Crystal  Symmetry  Theory  Remark  ω_max(Γ) [cm^-1]
TiVSiGe  Pm  PET-MAD-S 1.6 (machine-learned potential)  without LO-TO splitting  369